{"compound": "isolated slab with 8 metal-atom layers built from bulk ferroelectric Pca21 ZrO2 in the (101) orientation", "system": "polar c axis, coverage of 3 HCl per 37 Å² on each face", "method": "r2SCAN+rVV10", "remark": "not checked against measurements; includes the effect of the field from its faces' net charge; it may have no barrier to the lower form; only metastable", "relative energy (vs. this slab's lowest-energy structure found) [meV per cation]": 113}